rhombohedral Zn$_3$Pb$_2$S$_2$Te$_3$ [R3m] by r2SCAN => m$_e$* 0.57 m0
tetragonal ZrVCN [P4/nmm], using the VTiCN cell parameters by r2SCAN => calculated bandgap energy 0.00 eV
monoclinic Ga$_4$MgO$_7$ [C2/c], P = 1.5 GPa by r2SCAN => longest center-to-vertex distance in the Ga coordination polyhedron 1.879 Å, dilatation ΔV/V -1.156 %
Tl2MgSiS4 [I-42m] by PBEsol => m$_h$* (harmonic average over directions) 0.612 m0, Voigt–Reuss–Hill shear modulus 10.50 GPa, E$_{Hill}$ 28.62 GPa, elastic tensor component C$_{11}$ 55.56 GPa, elastic tensor component C$_{12}$ 18.91 GPa
K2AgPO4 [I-42m] by v2-sregTM => calculated smallest valence-to-conduction band gap at the same k-point 2.492 eV
monoclinic Zn$_2$TiZr$_3$N$_2$ [Pm] by PBEsol => isotropic aggregate V$_P$ 6.018 km s⁻¹, polycrystalline transverse sound velocity 3.399 km s⁻¹, Debye temperature (elastic) 457.6 K
tetragonal SnCuNi$_2$ [I4/mmm] by PET-OMat-S (machine-learned potential) => Voigt–Reuss–Hill shear modulus 45.84 GPa, E$_{Hill}$ 124.8 GPa, elastic tensor component C$_{11}$ 209.1 GPa, elastic tensor component C$_{12}$ 96.41 GPa, elastic tensor component C$_{13}$ 140.3 GPa, elastic tensor component C$_{33}$ 171.6 GPa
monoclinic Au$_8$Sr$_2$CaBa [C2/m] by r2SCAN => average distance from Ba to its 12 nearest neighbors 3.422 Å, average distance from Ca to its 12 nearest neighbors 3.336 Å
tetragonal Ti$_4$Si$_3$GeSe$_4$ [I$\bar{4}$2m] by AM05 (remark: doubtful: it includes the strain energy of another functional's geometry) => heat of formation -0.95 eV/atom
rhombohedral ZrSrO$_3$ [R3c], using the CaZrO$_3$ cell parameters by HSE06 => calculated smallest valence-to-conduction band gap at the same k-point 5.794 eV
CdZnS2 [Cm] by r2SCAN => lattice constant a 13.17 Å, unit-cell edge length b 3.954 Å, cell parameter along the c axis 6.944 Å, crystal density 4.508 g cm⁻³, mean distance to the closest neighbouring atom 2.386 Å, cell angle beta (conventional cell) 99.61 deg
tetragonal MgRbSb [P4/nmm], P = 1.5 GPa by LDA => mean atomic volume 30.3 Å³/atom
cubic AlGaPdNi [F$\bar{4}$3m] by r2SCAN => mean atomic volume 13.1 Å³/atom
monoclinic Ti$_4$PbO$_9$ [C2] by r2SCAN+rVV10 => calculated smallest valence-to-conduction band gap at the same k-point 3.122 eV
tetragonal AgYSe$_2$ [P$\bar{4}$2$_1$m] by PBEsol (remark: doubtful) => low-frequency dielectric constant 18.1
trigonal Zn$_2$Cd$_4$Se$_5$Te [P3m1] by HSE06 => calculated smallest valence-to-conduction band gap at the same k-point 0.778 eV